First-principles data

Task: estimate the MACE-MPA-0 (machine-learned potential) result for Ta2W3CN4 (P3m1).
Answer: ΔH$_f$ -0.49 eV/atom

Task: estimate the WC result for orthorhombic YInO$_3$ (Pnma) (remark: doubtful: it includes the strain energy of another functional's geometry).
Answer: ΔH$_f$ -2.61 eV/atom

Task: estimate the MACE-MPA-0 (machine-learned potential) result for tetragonal Sr$_2$CuO$_4$ (I4/mmm).
Answer: ΔH$_f$ -1.95 eV/atom

Q: What does r2SCAN+D3(BJ)-ATM give for tetragonal SrLu$_2$S$_2$H$_4$ (I4/mmm)?
A: The ΔH$_f$ is -1.33 eV/atom.